{"compound": "amorphous oxide of In and Zn in the atomic ratio 1:2", "system": "O atom (bonded to 1 In and 3 Zn; 3.80 Å from the defect) at interstitial H (charge +1; as a hydroxyl; nearest metals Zn at 2.4 Å, Zn at 2.5 Å, In at 2.7 Å, In at 2.7 Å and Zn at 3.0 Å)", "method": "LAK on r2SCAN geometries", "remark": "such values missed their lab check; a learned potential made the glass; the sign means little, as η is near 1", "quadrupole coupling C_Q of ¹⁷O [MHz]": -2.73}